Computed values

| Compound | Case | Method | Remark | Average O 1s XPS binding-energy shift (initial-state approximation, referenced to the same atoms without the defect) [eV] |
|---|---|---|---|---|
| amorphous InGaZnO4 of low density (5.53 g/cm³) | 11 O atoms (those within 4 Å of the defect) at an O vacancy (charge +2; the missing O was bonded to 2 Ga and 2 Zn; nearest metals Zn at 2.1 Å, Ga at 2.3 Å, Ga at 2.4 Å, Zn at 2.4 Å and Ga at 2.9 Å) | r2SCAN meta-GGA | not checked against measurements; a learned potential made the glass; without the cell's charged background, about 0.2 eV higher per unit of positive charge | 0.57 |